Simulation summary

SnAg2BaS4 in I222, No. 23 | r2SCANh | net magnetization 0.00 Bohr magnetons per atom